r2SCAN meta-GGA run on Mn substituting for Si at the coincidence interface of B20 CoSi(001) with O-terminated α-quartz SiO2(0001), substituting on the most compressed Si site, one solute atom per 1.54 nm², matched at 8:7 surface cells, rotated by 0°, SiO2 strained by 2.9% and 1.8% (remark: not checked against measurements; an idealized interface, with no sites tried inside the SiO2; the partner has distorted; r2SCAN probably overstates its magnetism; the host has moments that may be an artifact; the interface was relaxed in a higher electronic state) finished: ΔE_seg from a substitutional site in bulk CoSi (negative = attractive) = 0.05 eV
r2SCAN meta-GGA run on As substituting for Si at the coincidence interface of B20 CoSi(001) with N-terminated TiN(111), one solute atom per 1.15 nm², matched at 6:15 surface cells, rotated by 0°, TiN strained by 1.5% and -2.4% (remark: not checked against measurements; an idealized interface, with no sites tried inside the TiN; r2SCAN probably overstates its magnetism; may not be fully relaxed; the host has moments that may be an artifact; the interface was relaxed in a higher electronic state) finished: energy of the solute at its most stable segregation site minus that on a substitutional site in bulk CoSi = -0.68 eV
RPBE run on Si substituting for Co at the coincidence interface of B20 CoSi(001) with Ru(0001), one antisite atom per 0.96 nm², matched at 5:15 surface cells, rotated by 11.6°, Ru strained by 2.5% and -1.4% (remark: not checked against measurements; an idealized interface, with no sites tried inside the Ru; the interface was relaxed in a higher electronic state) finished: energy of the solute at its most stable segregation site minus that on a substitutional site in bulk CoSi = -2.31 eV